Compound; Symmetry; Case; Method; Remark; Result; lab value
monoclinic Mo3VS5Se3; Pm; neutral vacancy on the selenium sublattice (site 1 of 3), supercell size: 24 atoms, reference: pure elements; DFT (LDA); doubtful: it includes the strain energy of another functional's geometry; formation energy 3.1 eV; -
rhombohedral Sc4Ni2ZnGa; R-3m; (10-10)-oriented surface, 6.6 Å thin film; DFT-HSE06; -; work function 3.3 eV; -
cubic Ba2AuCu; Fm-3m; (110)-oriented surface, 11.0 Å thin film; v2-sregTM; -; work function 2.4 eV; -
tetragonal ScZrSi; P4/nmm; -; DFT-r2SCAN; -; density of states within about 0.4 eV of the Fermi level 0.691 states/eV per atom; -
α-rhombohedral elemental boron; -; substitutional sulfur (7-fold site), 8.33% S doping; r²SCAN+rVV10; -; "net spin moment of the cell 1 μB; largest spin moment on one atom 0.319 μB"; -
Ti5MnIr6; P2/m; (001) surface, 6.6 Å film; DFT-PBEsol; not the ground state; "mean distance to the nearest neighbour 2.582 Å; distance between the film's outermost nuclei 4.579 Å; shortest distance between two atoms 2.503 Å"; -
monoclinic Zr3CoSi3; C2/m; neutral vacancy on the zirconium sublattice (8-fold site), supercell size: 42 atoms, reference: pure elements; DFT-r2SCAN; -; formation energy 4.0 eV; -
hexagonal Sr2CaAg6; P6/mmm; (10-10)-oriented surface, 7.1 Å thin film; AM05; doubtful: it includes the strain energy of another functional's geometry; surface energy 0.9 J/m2; -
tetragonal La4Ag3Zn; P4/mmm; gold incorporated on the zinc sublattice, 1 out of 4; optB88-vdW; doubtful: it includes the strain energy of another functional's geometry; substitution energy -0.9 eV; -
Hf2AlC MAX phase; P6_3/mmc; (10-10)-oriented surface, 14.0 Å thin film; r²SCAN+D3(BJ); doubtful: it includes the strain energy of another functional's geometry; surface energy 2.8 J/m2; -
orthorhombic Au3SbBi2; Cmcm; (100)-oriented surface, 6.8 Å thin film; DFT-HSE06; doubtful; density of states within about 0.2 eV of the Fermi level 0.369 states/eV per atom; -
triclinic Ag3Zn4Al4; P-1; (100)-oriented surface, 4.7 Å thin film; DFT-PBEsol; -; work function 4.3 eV; -
monoclinic LiAgHgSiSe4; Pc; -; DFT-PBEsol; -; electron effective mass 0.14 m_e; -
tetragonal diruthenium trisilicide; -; -; DFT-r2SCAN; -; hole mass (harmonic mean over directions) 0.393 m_e; Ru2Si3 (orthorhombic, Pbcn): hole mass 7.5 m_e (Hall mobility and Seebeck)
HfTa2Ge2; P4/mbm; (100) surface, 6.9 Å film; DFT-PBEsol; -; work function 4.5 eV; -
tetragonal Pd3Ni; I4/mmm; (100)-oriented surface, 5.7 Å thin film; vdW-DF-cx; -; magnetic moment 0.4 μB/atom; -
monoclinic Sc2Sb2Se3Te3; Cm; nanosheet, 1L; DFT (LDA); doubtful; ionization potential 5.1 eV; -
BaSn2O3; C2; neutral Ba vacancy (4-fold site), 36-atom cell, from the pure elements; DFT (LDA); doubtful: it includes the strain energy of another functional's geometry; formation energy 7.5 eV; -
tetragonal V2Se; P4/nmm; nanosheet, 3 monolayers; DFT (LDA); -; density of states within about 0.2 eV of the Fermi level 0.829 states/eV per atom; -
Sc4Pt3Ga; R-3m; (11-20) surface, 11.6 Å film; DFT-r2SCAN; -; work function 3.8 eV; -
La2Y3LuO9; P3m1; neutral Li interstitial, 45-atom cell; DFT-PBEsol; -; "net spin moment of the cell 1 μB; largest spin moment on one atom 0.043 μB"; -
rhombohedral SrSnS3; R-3; (11-20)-oriented surface, 10.2 Å thin film; HSEsol; -; calculated smallest direct gap 1.931 eV; -
tetragonal Ag2BiSbF8; I4/mmm; -; DFT (LDA); doubtful; hole mass (harmonic mean over directions) 5.050 m_e; -
LaNiGe2; Cmcm; (001) surface, 6.3 Å film; DFT-PBEsol; -; work function 3.9 eV; -
orthorhombic Cu7Zn2Ga2; Imm2; (010)-oriented surface, 5.4 Å thin film; DFT-r2SCAN; -; calculated band gap 0.0 eV; -
tetragonal Fe5PtPd4; P4/mmm; -; PET-OMat-S (machine-learned potential); -; "elastic constant C44 99.37 GPa; Poisson's ratio (Hill average) 0.278; longitudinal speed of sound in a polycrystal 4.830 km/s; transverse speed of sound in a polycrystal 2.680 km/s; elastic Debye temperature 370.2 K"; -
monoclinic Ti3In2Se6; C2/m; vanadium incorporated on the titanium sublattice (site 2 of 2), 1 out of 9; DFT-HSE06; -; "net spin moment of the cell 7.211 μB; largest spin moment on one atom 2.344 μB"; -
orthorhombic Ir6Zn5Ge; Cmmm; neutral vacancy on the zinc sublattice (site 2 of 3), supercell size: 36 atoms, reference: pure elements; MACE-MPA-0 (machine-learned potential); -; formation energy 2.5 eV; -
tetragonal Hf2Pd9Sn; P4/mmm; gold incorporated on the palladium sublattice (site 1 of 4), 1 out of 18; DFT-r2SCAN; -; "lattice constant a 4.005 Å; lattice constant c 11.96 Å; mean distance from the doped site to its 12 nearest neighbours 2.859 Å; change in volume per atom 0.800 %"; -
ScSeS; P-1; (100) surface, 7.4 Å film; DFT-HSE06; -; ionization potential 5.0 eV; -
orthorhombic bismuth(III) fluoride; -; (100)-oriented surface, 16.3 Å thin film; DFT-r2SCAN; -; ionization potential 7.5 eV; -
cubic MnNi2Zn; Fm-3m; (110)-oriented surface, 4.0 Å thin film; DFT-PBEsol; -; "density of states within about 0.2 eV of the Fermi level 0.474 states/eV per atom; largest spin moment on one atom 3.679 μB"; -